amorphous B42Si40Al11Zn7 oxide / r2SCAN (remark: a learned potential made the glass) / static dielectric constant 4.46
a-Si0.58Ca0.33Zr0.09O1.67 / r2SCAN with HSE06's shift (remark: a learned potential made the glass) / theoretical band gap energy by the Tauc method 5.90 eV / real part of the refractive index at 633 nm 1.650
amorphous silicon calcium oxynitride (Ca/(Si+Ca) = 0.19, N/(N+O) = 0.16) / r2SCAN with HSE06's shift (remark: a learned potential made the glass) / theoretical band gap energy by the Tauc method 5.77 eV / real part of the refractive index at 633 nm 1.604
amorphous silicon oxynitride (N/(N+O) = 0.62) / r2SCAN+rVV10 (remark: a learned potential made the glass) / ρ 2.924 g/cm³ / tensile modulus 202 GPa / mean cation coordination number 4.04 / mean bond length 1.711 angstrom / energy of formation -1.68 eV atom⁻¹
a-La0.49Si0.23Zr0.16Sc0.12O1.7 / r2SCAN (remark: a learned potential made the glass) / static dielectric constant 19.3
a-Hf0.62Al0.3Ta0.08O1.89 / r2SCAN+rVV10 (remark: a learned potential made the glass) / ρ 7.903 g/cm³ / tensile modulus 155 GPa / mean cation coordination number 5.83 / mean bond length 2.028 angstrom / energy of formation -3.53 eV atom⁻¹
amorphous silicon boron yttrium aluminum oxynitride (B/(Si+B+Y+Al) = 0.17, Y/(Si+B+Y+Al) = 0.11, Al/(Si+B+Y+Al) = 0.1, N/(N+O) = 0.2) / r2SCAN+rVV10 (remark: a learned potential made the glass) / ρ 2.827 g/cm³ / tensile modulus 98.3 GPa / mean cation coordination number 4.11 / mean bond length 1.760 angstrom / energy of formation -2.59 eV atom⁻¹
amorphous Hf45Ti28La27 oxide / r2SCAN+rVV10 (remark: a learned potential made the glass) / ρ 7.084 g/cm³ / tensile modulus 113 GPa / mean cation coordination number 6.33 / mean bond length 2.189 angstrom / energy of formation -3.66 eV atom⁻¹
amorphous Ge22.5Sb13Se64.5 / HSE06 (remark: a learned potential made the glass) / theoretical gap without tail states 2.29 eV
amorphous aluminum hafnium oxynitride (Hf/(Al+Hf) = 0.21, N/(N+O) = 0.47) / r2SCAN with HSE06's shift (remark: a learned potential made the glass) / theoretical band gap energy by the Tauc method 4.07 eV / real part of the refractive index at 633 nm 2.018
a-Zr0.93Al0.07O1.96 / r2SCAN (remark: a learned potential made the glass) / static dielectric constant 23.4
a-Al0.92Sc0.08O1.5 / r2SCAN with HSE06's shift (remark: a learned potential made the glass) / theoretical band gap energy by the Tauc method 6.12 eV / real part of the refractive index at 633 nm 1.708
amorphous Si55Al45 oxide / a learned potential / ρ 2.427 g/cm³ / number density n 72.44 atoms/nm³ / mean cation coordination number 4.113
a-Sn0.7Ga0.15In0.15Ox / r2SCAN (remark: a learned potential made the glass) / static dielectric constant 14.1
amorphous Ta89Sc11 oxide / r2SCAN with HSE06's shift (remark: a learned potential made the glass) / theoretical band gap energy by the Tauc method 4.64 eV / real part of the refractive index at 633 nm 2.111
a-Zn0.71Si0.29O1.29 / r2SCAN+rVV10 (remark: a learned potential made the glass) / ρ 4.464 g/cm³ / tensile modulus 89.6 GPa / mean cation coordination number 4.16 / mean bond length 1.889 angstrom / energy of formation -2.11 eV atom⁻¹
a-ZnInOx (Zn:In = 78:22) / r2SCAN (remark: a learned potential made the glass) / static dielectric constant 12.6
a-Al0.3Zn0.29In0.24Si0.17O1.44 / r2SCAN with HSE06's shift (remark: a learned potential made the glass) / real part of the refractive index at 633 nm 1.797
a-Si-B (32 at.% B, balance Si, density 2.021 g/cm³) / r2SCAN+rVV10 (remark: a learned potential made the glass) / tensile modulus 101 GPa / average number of nearest neighbors per atom 4.40 / mean bond length 2.166 angstrom / energy of formation 0.382 eV atom⁻¹ / pressure (p) -4.4 GPa
a-Ga0.2Ge0.34Te0.3Se0.16 / r2SCAN (remark: a learned potential made the glass) / static dielectric constant 18.0
a-Ge0.31Sb0.33Se0.36 / r2SCAN+rVV10 (remark: a learned potential made the glass) / ρ 5.306 g/cm³ / tensile modulus 32.2 GPa / average number of nearest neighbors per atom 2.97 / mean bond length 2.614 angstrom / energy of formation -0.0395 eV atom⁻¹
amorphous Hf56Ti44 oxide / r2SCAN (remark: a learned potential made the glass) / static dielectric constant 23.7
amorphous Si65Al35 oxide / r2SCAN (remark: a learned potential made the glass) / static dielectric constant 4.57
amorphous magnesium silicon titanium oxynitride (Si/(Mg+Si+Ti) = 0.44, Ti/(Mg+Si+Ti) = 0.08, N/(N+O) = 0.17) / a learned potential / ρ 2.812 g/cm³ / number density n 81.66 atoms/nm³ / mean cation coordination number 4.466